an O vacancy near the interface of HfO2/SiO2 on Si0.75Ge0.25(001) strained to Si, 2.6 Å into the amorphous SiO2 from interface 1, the upper (001) face of Si0.75Ge0.25 against SiO2, total charge 0, reaction: among the atoms of Si-Si + a free H atom, a step that breaks Si-H and forms Si-Si and Si-H
functional: DFT-HSE06
remark: one path at one site in one model; the start was held apart, and is no minimum; not checked against measurements
initial-state energy referenced to the neutral site and a free hydrogen atom: -0.44 eV